crystal & space group & functional & calculated band gap [eV] & experiment \\
\hline
SiO2 & Ia-3 & HSE06 & 7.8 & SiO2 (quartz, P3121): band gap 9.0 eV (approximate) \\